DFT results

* BaZrAl8 (space group #12), ε_[010] = +1.2%, uniaxial: DFT (r2SCAN) length of lattice vector a 11.83 Å, b-axis lattice constant 4.638 Å, c-axis lattice parameter 8.103 Å, density 3.544 g/cm3, average nearest-neighbor distance ⟨d_NN⟩ 2.707 Å, distance from aluminum to the closest atom in its first coordination shell 2.577 Å
* HfSn3O8 (space group #65), -1% biaxial strain parallel to (001): DFT (PBE) length of lattice vector a 6.768 Å, b-axis lattice constant 6.788 Å, c-axis lattice parameter 6.529 Å, density 7.337 g/cm3, average nearest-neighbor distance ⟨d_NN⟩ 2.073 Å, distance from tin to the closest atom in its first coordination shell 2.072 Å
* ordered PbS0.75Se0.25 (space group #47): DFT (r2SCAN) length of lattice vector a 4.261 Å, b-axis lattice constant 6.028 Å, c-axis lattice parameter 8.526 Å, density 7.614 g/cm3, average nearest-neighbor distance ⟨d_NN⟩ 2.993 Å, distance from sulfur to the closest atom in its first coordination shell 2.968 Å
* MnV2As2O10 (space group #43): PBE+U length of lattice vector a 11.61 Å, b-axis lattice constant 16.99 Å, c-axis lattice parameter 7.417 Å